Computed values

compound, space group, system, functional, remark, result
L21 GaNi₂V, -, -, PBEsol+DMFT, -, largest lasting moment of a d shell in the paramagnet 0.431 μB; largest instantaneous moment of a d shell 1.926 μB; mass enhancement of the quasiparticles 1.447
FeZn2Al6, P-62m, -, PBEsol+DMFT, -, largest lasting moment of a d shell in the paramagnet 0.169 μB; largest instantaneous moment of a d shell 1.611 μB; mass enhancement of the quasiparticles 1.095
CrPt, P4/mmm, -, PBEsol+DMFT, not the ground state, largest lasting moment of a d shell in the paramagnet 1.530 μB; largest instantaneous moment of a d shell 2.554 μB
Ga₂Rh₃La, P6/mmm, "Hg_{Ga} center, x_Hg = 8.33%", PBEsol+DMFT, -, largest lasting moment of a d shell in the paramagnet 0.046 μB; largest instantaneous moment of a d shell 1.192 μB
Al₈Mn₄Ca, Immm, -, PBEsol+DMFT, not the ground state, largest lasting moment of a d shell in the paramagnet 1.215 μB; largest instantaneous moment of a d shell 2.276 μB
CrTaP, P31m, -, PBEsol+DMFT, -, largest lasting moment of a d shell in the paramagnet 0.415 μB; largest instantaneous moment of a d shell 1.947 μB
CoAg2Cu2, I4/mmm, "(101) surface, 8.1 Å film", PBEsol+DMFT, -, largest lasting moment of a d shell in the paramagnet 1.702 μB; largest instantaneous moment of a d shell 1.873 μB
CoSrSeO₆, P312, -, PBEsol+DMFT, -, largest lasting moment of a d shell in the paramagnet 0.978 μB; largest instantaneous moment of a d shell 1.538 μB
TiCoP, Pnma, -, PBEsol+DMFT, -, largest lasting moment of a d shell in the paramagnet 0.061 μB; largest instantaneous moment of a d shell 1.613 μB; mass enhancement of the quasiparticles 1.248
Fe₂Tb₂CSi₂(0 1 0) surface, C2/m, t_film = 5.8 Å, PBEsol+DMFT, -, largest lasting moment of a d shell in the paramagnet 0.569 μB; largest instantaneous moment of a d shell 1.808 μB; mass enhancement of the quasiparticles 1.419
VHf₂S₄Te₂, C2/m, -, PBEsol+DMFT, -, largest lasting moment of a d shell in the paramagnet 1.837 μB; largest instantaneous moment of a d shell 2.326 μB; mass enhancement of the quasiparticles 2.947
RhFe₂Cr(1 0 0) surface, I4/mmm, t_film = 3.6 Å, PBEsol+DMFT, -, largest lasting moment of a d shell in the paramagnet 3.432 μB; largest instantaneous moment of a d shell 3.724 μB
NbO, Pm-3m, "C substituting for O, 1 in 12", PBEsol+DMFT, -, largest lasting moment of a d shell in the paramagnet 0.089 μB; largest instantaneous moment of a d shell 1.614 μB
Ni₄MnSi₅Ge, Cm, -, PBEsol+DMFT, -, largest lasting moment of a d shell in the paramagnet 3.584 μB; largest instantaneous moment of a d shell 3.721 μB
NiPdCo₂, P6̄m2, -, PBEsol+DMFT, -, largest lasting moment of a d shell in the paramagnet 1.374 μB; largest instantaneous moment of a d shell 1.799 μB; mass enhancement of the quasiparticles 3.731
NiCrCaAs₂, I4̄m2, -, PBEsol+DMFT, -, largest lasting moment of a d shell in the paramagnet 2.029 μB; largest instantaneous moment of a d shell 2.806 μB
HgTi, P4/mmm, -, PBEsol+DMFT, -, largest lasting moment of a d shell in the paramagnet 0.693 μB; largest instantaneous moment of a d shell 1.829 μB; mass enhancement of the quasiparticles 1.749
Fe3RhPd2, Cmmm, "(100) surface, 5.7 Å film", PBEsol+DMFT, -, largest lasting moment of a d shell in the paramagnet 2.893 μB; largest instantaneous moment of a d shell 3.018 μB
SnNbHf(0 0 1) surface, I4/mmm, t_film = 15.2 Å, PBEsol+DMFT, -, largest lasting moment of a d shell in the paramagnet 0.065 μB; largest instantaneous moment of a d shell 1.708 μB; mass enhancement of the quasiparticles 1.044
TiHf₃Sr₄O₁₁, Pm, -, PBEsol+DMFT, -, largest lasting moment of a d shell in the paramagnet 0.323 μB; largest instantaneous moment of a d shell 1.269 μB; mass enhancement of the quasiparticles 1.318
RhPd3, I4/mmm, "Pt substituting for Pd (site 1 of 2), 1 in 24", PBEsol+DMFT, -, largest lasting moment of a d shell in the paramagnet 0.477 μB; largest instantaneous moment of a d shell 1.333 μB
Cr2InCl6, P-31m, "(11-20) surface, 9.3 Å film", PBEsol+DMFT, -, largest lasting moment of a d shell in the paramagnet 3.825 μB; largest instantaneous moment of a d shell 3.908 μB
Ni₂IrSb₆, P3̄1m, -, PBEsol+DMFT, -, largest lasting moment of a d shell in the paramagnet 0.032 μB; largest instantaneous moment of a d shell 0.970 μB
AuMnO₃, P2₁/m, -, PBEsol+DMFT, not the ground state, largest lasting moment of a d shell in the paramagnet 3.864 μB; largest instantaneous moment of a d shell 3.951 μB